## CuNiZr4(101) slab (space group P4/mcc), 4.0 Å film
DFT-PBEsol results
electron work function: 3.6 eV

## LaPtAlSi2 (space group I4mm), (100) surface, 8.7 Å film
rev-vdW-DF2 results
electron work function: 4.1 eV

## VZr3S8 (space group R-3m), 2D sheet, 2 layers
DFT-PBEsol results
electron work function: 5.9 eV

## CrCo3 (space group I4/mmm), (100) surface, 5.2 Å film
DFT-PBEsol results
remark: doubtful
electron work function: 4.9 eV